DFT results

Calculations on a Si dangling bond (backed by three Si, a centre of the Pb family) with B in place of the Si near the interface of Si(001)/Si4O5N2 interface (0.9 Å into the Si from interface 1) with DFT-r2SCAN (remark: one site in one model; the same calculation in HSE06 missed its lab check) yield a transition level above valence band of Si (0/-1) of 0.42 eV.
Calculations on interstitial Si near the interface of HfO2/SiO2 on Si(001) (2.2 Å into the amorphous SiO2 from interface 2, the first interface of SiO2 with HfO2, bonded to 4 O at charge +2, bonded to 2 O at charge 0) with DFT-HSE06 (remark: one site in one model; a metastable level; includes a wider rearrangement of the stack; the defect moves or rebonds away from this site; its depth differs with its charge; this method missed its lab check) yield a transition level above valence band of Si (+1/0) of 0.28 eV, a transition level below conduction band of Si (+1/0) of 0.85 eV, a transition level above valence band of amorphous SiO2 (+1/0) of 3.94 eV, a transition level below conduction band of amorphous SiO2 (+1/0) of 3.53 eV, a transition level above valence band of amorphous HfO2 (+1/0) of 3.48 eV and a transition level below conduction band of amorphous HfO2 (+1/0) of 2.08 eV.
With HISS, we obtain for interstitial H near the Al2O3/Si(001) interface (0.1 Å into the Si from interface 1, the upper (001) face of Si against Al2O3, bonded to 1 O at charge +1, bonded to 1 Si at charge -1) (remark: one site in one model; the same calculation in HSE06 missed its lab check) a transition level above valence band of Si (+1/0) of 0.65 eV and a transition level above valence band of Si (0/-1) of 0.95 eV.